Simulation summary

| compound | theory | interfacial binding energy (Eb) [meV/Å²] | vertical distance between the layers [Å] | dipole-induced potential step at the interface [eV] |
|---|---|---|---|---|
| GeS/MgPSe3 van der Waals heterostructure | r²SCAN+rVV10 | 14.5 | 3.48 | 0.0872 |
| InSe/BiTeBr van der Waals heterostructure | r²SCAN+rVV10 | 10.3 | 3.44 | -0.00437 |
| CdPSe3 on BiTeCl | r²SCAN+rVV10 | 10.3 | 3.39 | -0.00146 |
| MoTeS on Bi2Te2S | r²SCAN+rVV10 | 15.7 | 3.53 | 0.0939 |